First-principles data

GaCdCl3 [Pnma] by r²SCAN+rVV10 -> nearest neighbours (Cd–Cl) 2.57 Å, nearest neighbours (Ga–Cl) 2.78 Å
C4H14Br4N2Sn [P2_1/c] by r²SCAN+rVV10 -> nearest neighbours (N–H) 1.03 Å, nearest neighbours (H–C) 1.09 Å, nearest neighbours (N–Sn) 2.26 Å, nearest neighbours (H–Br) 2.49 Å, nearest neighbours (Sn–Br) 2.60 Å
Rb3TeF8 [I-42m] by DFT-r2SCAN -> nearest neighbours (Te–F) 2.07 Å, nearest neighbours (Rb–F) 2.75 Å
Ti4CuS8 [F-43m] by DFT-r2SCAN -> nearest neighbours (Cu–S) 2.24 Å, nearest neighbours (Ti–S) 2.41 Å
TaPuCe2N6 [P2_1/c] by DFT-r2SCAN -> nearest neighbours (Ta–N) 2.07 Å, nearest neighbours (Pu–N) 2.18 Å, nearest neighbours (Ce–N) 2.29 Å
Ta2CoP [P21/m] by DFT-r2SCAN -> nearest neighbours (Co–P) 2.20 Å, nearest neighbours (Ta–Co) 2.55 Å, nearest neighbours (Ta–P) 2.57 Å
Sr3Mg3Ag2 [Pnma] by DFT-r2SCAN -> nearest neighbours (Mg–Ag) 2.87 Å, nearest neighbours (Sr–Ag) 3.37 Å, nearest neighbours (Sr–Mg) 3.38 Å
BiAuMg4 [P4/mmm] by DFT-r2SCAN -> nearest neighbours (Mg–Au) 2.76 Å, nearest neighbours (Mg–Bi) 3.01 Å
Pd6CrV [P4/mmm] by DFT-r2SCAN -> nearest neighbours (Pd–Pd) 2.72 Å, nearest neighbours (V–Pd) 2.72 Å, nearest neighbours (Cr–Pd) 2.75 Å
AuCuSe2S2 [P2_1/m] by DFT-r2SCAN -> nearest neighbours (Se–S) 2.27 Å, nearest neighbours (Cu–S) 2.30 Å, nearest neighbours (Au–S) 2.38 Å
Ni3MnNb2 [P6_3/mmc] by DFT-r2SCAN -> nearest neighbours (Ni–Ni) 2.36 Å, nearest neighbours (Mn–Ni) 2.42 Å, nearest neighbours (Nb–Ni) 2.80 Å
Ba6PS2I3 [C2/m] by r²SCAN+rVV10 -> nearest neighbours (Ba–P) 3.14 Å, nearest neighbours (Ba–S) 3.16 Å, nearest neighbours (Ba–I) 3.56 Å